Calculated properties

When BiPO₄ (I4₁/amd, No. 141) is calculated with r²SCAN+rVV10, the net magnetic moment is 0.00 μB per atom.